r2SCAN run on Ge6Mg4Pt7 (Im-3m) finished: mean Bader effective charge QB of Mg = 1.66 e, mean Bader effective charge QB of Pt = -1.11 e, mean Bader effective charge QB of Ge = 0.19 e
r2SCAN run on Ru2SiZn (Cmcm), 99Ru Mössbauer spectroscopy finished: Ru Mössbauer shift δ (w.r.t. Ru metal) = -0.47 mm/s, Mössbauer quadrupole coupling of ruthenium = -0.17 mm/s, electric field gradient Vzz at Ru = -2.17 ×10²¹ V/m², Ru quadrupolar asymmetry parameter ηQ = 0.44
r2SCAN run on FePd3Sc4 (P4/mmm) finished: real part of the relative permittivity at 633 nm = -5.4, absorptive part ε2 of the complex permittivity for 633 nm light = 9.3
r2SCAN run on Au2CuV (P4/mmm) finished: real part of the relative permittivity at 633 nm = -9.8, absorptive part ε2 of the complex permittivity for 633 nm light = 24
r2SCAN run on F6IrSr (R-3) finished: elastic stiffness constant C11 = 17.8 GPa, elastic stiffness constant C12 = 6.5 GPa, elastic stiffness constant C13 = 11.6 GPa, elastic stiffness constant C33 = 34.6 GPa, elastic stiffness constant C44 = 16.8 GPa, elastic stiffness constant C14 = -6.9 GPa
r2SCAN+U run on CoLi2O8Sn3 (R-3m) finished: largest sphere-integrated spin magnetic moment = 2.62 Bohr magnetons
HSE06 run on Mg2MoO4(SeO3) (P21) finished: calculated electronic band gap = 5.33 eV
r2SCAN run on Al2Ga5La5 (C2/m) finished: volume-normalized absorption cross section of a small nanosphere in water (400–700 nm) = 18 μm²/μm³, volume-normalized absorption cross section of a small nanosphere in water (700–1350 nm) = 5.5 μm²/μm³